First-principles data

PET-OMAD-S (machine-learned potential) predicts that the (11-20) facet of MoTiN₂ in P6₃/mmc, no. 194 (film 5.7 angstroms in thickness) has an E_surf of 2.35 J/m^2.
DFT (PBE) gives the (11-20) facet of WC-type tungsten mononitride (film 7.2 angstroms in thickness) an E_surf of 1.76 J/m^2.
MACE-MPA-0 (machine-learned potential) gives the (100) facet of MgBaGe in P4/nmm, no. 129 (film 11.6 angstroms in thickness) an E_surf of 0.68 J/m^2.
DFT (PBEsol) gives the (001) facet of galena (lead sulfide) in Fm-3m, no. 225 (film 5.9 angstroms in thickness) an E_surf of 0.17 J/m^2.
r2SCAN meta-GGA gives the (10-11) surface of ilmenite NaSbO3 in R-3 (18.0 Å film) (remark: doubtful: it includes the strain energy of another functional's geometry) an E_surf of 1.14 J/m^2.
DFT (PBE) gives the (001) facet of fcc zirconium (film 4.5 angstroms in thickness) an E_surf of 1.28 J/m^2. In experiments on Zr (α (hcp), P63/mmc), the mean surface energy is 1.9 J/m².
DFT (PBE) predicts that the (100) surface of Co2HfSi2 in I4/mmm (5.5 Å film) (remark: doubtful: it includes the strain energy of another functional's geometry) has an E_surf of 2.52 J/m^2.
DFT (PBE) gives the (110) facet of TaAgS₃ in Cmcm, no. 63 (film 9.9 angstroms in thickness) an E_surf of 0.74 J/m^2.
DFT (PBEsol) predicts that the (10-10) surface of Fe3Co3NiPd2 in P31m (3.8 Å film) (remark: doubtful) has an E_surf of 2.29 J/m^2.
r²SCAN+D3(BJ)-ATM gives the (001) facet of Li₂TiF₆ (lithium hexafluorotitanate) in P4₂/mnm, no. 136 (film 9.1 angstroms in thickness) an E_surf of 0.40 J/m^2.
DFT (PBE) predicts that the (11-20) surface of HfZrNi2Sn2 in R3m (8.5 Å film) (remark: doubtful: it includes the strain energy of another functional's geometry) has an E_surf of 2.04 J/m^2.
MACE-MPA-0 (machine-learned potential) predicts that the (010) facet of Ni₂SiGe in Pmc2₁, no. 26 (film 5.6 angstroms in thickness) has an E_surf of 1.85 J/m^2.
DFT (PBEsol) gives the (0001) facet of Co₃Ta in R-3m, no. 166 (film 10.3 angstroms in thickness) an E_surf of 2.93 J/m^2.
PET-OMat-S (machine-learned potential) gives the (11-20) facet of FeCo in P-6m2, no. 187 (film 6.2 angstroms in thickness) (remark: not the ground state) an E_surf of 2.32 J/m^2.
DFT (PBEsol) gives the (110) facet of rock-salt tin selenide in Fm-3m, no. 225 (film 8.4 angstroms in thickness) an E_surf of 0.32 J/m^2.
DFT (PBEsol) predicts that the (001) facet of scheelite-type AgO₄I (film 11.7 angstroms in thickness) has an E_surf of 0.21 J/m^2.
DFT-LDA predicts that the (100) facet of ZrSe₂ (zirconium diselenide) in P2₁/c, no. 14 (film 19.2 angstroms in thickness) (remark: doubtful: it includes the strain energy of another functional's geometry) has an E_surf of 0.62 J/m^2.
SevenNet-l3i5 (machine-learned potential) gives the (010) facet of TiO₂ (titanium dioxide) in Pnma, no. 62 (film 5.7 angstroms in thickness) an E_surf of 0.21 J/m^2. Measurements on TiO2 (rutile, P42/mnm) find a mean surface energy of 2.2 J/m² (anhydrous surface).
rigid-ion Morse (force field) predicts that the (001) facet of rock-salt calcium oxide (film 14.2 angstroms in thickness) has an E_surf of 0.81 J/m^2. Measurements on CaO (Fm-3m) find a mean surface energy of 1.31 J/m² (296 K, total surface energy, heat of solution).
PET-OMAD-S (machine-learned potential) predicts that the (010) facet of TiHfN in Cmmm, no. 65 (film 11.3 angstroms in thickness) has an E_surf of 2.42 J/m^2.
DFT (PBE) predicts that the (010) surface of BaSrCuO3 in Imm2 (6.0 Å film) (remark: doubtful: it includes the strain energy of another functional's geometry) has an E_surf of 0.93 J/m^2.
PET-MAD-S 1.6 (machine-learned potential) gives the (11-20) facet of Ga₂NAs in P3m1, no. 156 (film 7.1 angstroms in thickness) an E_surf of 0.13 J/m^2.
DFT (PBE) predicts that the (001) facet of GeSiO₄ in P2₁/c, no. 14 (film 9.4 angstroms in thickness) has an E_surf of 1.35 J/m^2.
r²SCAN+rVV10 gives the (110) facet of B2 GaCo (film 10.2 angstroms in thickness) (remark: doubtful: it includes the strain energy of another functional's geometry) an E_surf of 2.02 J/m^2.